{"compound": "rhombohedral SnGe4STe4 (11-20) surface", "space_group": "R3m", "system": "4.2 Å film", "method": "PBE", "valence band maximum below the vacuum level [eV]": 4.7}
{"compound": "wurtzite magnesium selenide (10-10) surface", "space_group": "P63mc", "system": "11.0 Å film", "method": "PBEsol", "valence band maximum below the vacuum level [eV]": 6.3}
{"compound": "tetragonal AgYTe2 (1 0 0) surface", "space_group": "P-421m", "system": "10.4 Å film", "method": "LDA", "valence band maximum below the vacuum level [eV]": 5.3}
{"compound": "InGaSe2", "space_group": "R3m", "system": "sheet, 3 layers", "method": "PBE+D3(BJ)", "remark": "doubtful", "valence band maximum below the vacuum level [eV]": 5.6}
{"compound": "monoclinic copper germanium selenide (Cu2GeSe3)", "space_group": "Cc", "system": "(0 1 0)-oriented surface, 17.6 Å film", "method": "LDA", "valence band maximum below the vacuum level [eV]": 4.9}
{"compound": "monoclinic zirconia (0 0 1) surface", "space_group": "P21/c", "system": "10.4 Å film", "method": "HSE06@PBE", "valence band maximum below the vacuum level [eV]": 8.3}
{"compound": "monoclinic BiSb3Te6", "space_group": "Pm", "system": "2D form, 1 layer", "method": "r2SCAN+D4", "valence band maximum below the vacuum level [eV]": 5.1}
{"compound": "Na2CdSnSe4", "space_group": "C2/m", "system": "(010) surface, 9.9 Å film", "method": "revPBE", "valence band maximum below the vacuum level [eV]": 4.7}